Simulation summary

With r2SCAN+rVV10, we obtain for ZrAlN2 (space group I41/amd, #141) a heat of formation of -1.48 eV per atom.